Computed values

| Formula | Space group | Case | Method | Remark | Substitutional energy [eV] |
|---|---|---|---|---|---|
| YInV$_{2}$O$_{8}$ | I$\bar{4}$m2, No. 119 | substitutional Mo on the vanadium site (Mo$_{V}$) (site 2 of 2), 1 of 8 replaced | HSE | doubtful: it includes the strain energy of another functional's geometry | 3.2 |
| rocksalt zirconium monocarbide | Fm$\bar{3}$m, No. 225 | substitutional Na on the Zr site (Na$_{Zr}$), 1 of 16 replaced | SCAN+rVV10 | doubtful: it includes the strain energy of another functional's geometry | 7.2 |
| Zn3WN4 | Pmn21 | Bi substituting for Zn (site 2 of 2), 1 in 12 | PET-OMat-S (machine-learned potential) | - | 2.8 |
| Pt$_{2}$CuAl | P4/mmm, No. 123 | substitutional Ge on the Cu site (Ge$_{Cu}$), 1 of 8 replaced | PET-OMat-S (machine-learned potential) | - | 0.3 |
| Sr$_{2}$AlBiO$_{6}$ | P2$_{1}$/c, No. 14 | substitutional Sn on the Al site (Sn$_{Al}$), 1 of 4 replaced | GGA-PBEsol | - | 3.2 |
| LuB$_{2}$C | Pbam, No. 55 | substitutional S on the C site (S$_{C}$), 1 of 8 replaced | PET-MAD-S 1.6 (machine-learned potential) | - | 1.7 |
| molybdenum triiodide | Pmmn, No. 59 | substitutional Se on the I site (Se$_{I}$) (site 2 of 4), 1 of 24 replaced | HSE | doubtful: it includes the strain energy of another functional's geometry | 0.7 |
| NbIr | P4/mmm, No. 123 | substitutional Ni on the Nb site (Ni$_{Nb}$), 1 of 16 replaced | r²SCAN | doubtful | 0.4 |
| CsHPtF$_{6}$ | C2, No. 5 | substitutional Ga on the Pt site (Ga$_{Pt}$), 1 of 4 replaced | r2SCAN+rVV10 | - | -4.3 |
| W$_{2}$Mo$_{2}$S$_{7}$Te | Pm, No. 6 | substitutional Bi on the Mo site (Bi$_{Mo}$) (next to 5 S and 1 Te), 1 of 4 replaced | SevenNet-l3i5+D3(BJ) (machine-learned potential) | - | 4.2 |
| Ti$_{3}$Ir$_{2}$Sn$_{3}$ | P$\bar{6}$2m, No. 189 | substitutional Hf on the Ti site (Hf$_{Ti}$), 1 of 9 replaced | DFT-LDA | doubtful: it includes the strain energy of another functional's geometry | 0.0 |
| Mn$_{2}$IrCo$_{2}$NiGa$_{2}$ | P$\bar{4}$m2, No. 115 | substitutional Fe on the Ni site (Fe$_{Ni}$), 1 of 4 replaced | MACE-MPA-0 (machine-learned potential) | - | 0.4 |
| In$_{4}$P$_{3}$Sb | P1, No. 1 | substitutional Sn on the In site (Sn$_{In}$) (site 1 of 8), 1 of 16 replaced | MS1 | doubtful: it includes the strain energy of another functional's geometry | 1.0 |
| Mo2SSeTe2 | P1 | phosphorus atom occupying a selenium lattice site (P_Se), 1 of 6 replaced | HSE | doubtful: it includes the strain energy of another functional's geometry | 1.4 |
| beta-W-type Nb$_{3}$In | - | substitutional Re on the In site (Re$_{In}$), 1 of 8 replaced | mBEEF | doubtful: it includes the strain energy of another functional's geometry | -0.9 |
| SnSi$_{7}$Ge$_{8}$ | P$\bar{4}$m2, No. 115 | substitutional Pb on the Si site (Pb$_{Si}$) (site 3 of 4), 1 of 14 replaced | HSE | - | 0.9 |